[PBEsol on HSE06 geometries] monoclinic HfO2 (P21/c), Nb on Hf's site next to a vacancy of O, charge -1, spin 1, on the O site with 4 Hf at a mean 2.20 Å, about C1 symmetry: net spin magnetization summed over all Hf sites = 0.23 electrons, net spin magnetization summed over all Nb sites = 1.29 electrons, net spin magnetization summed over all O sites = 0.47 electrons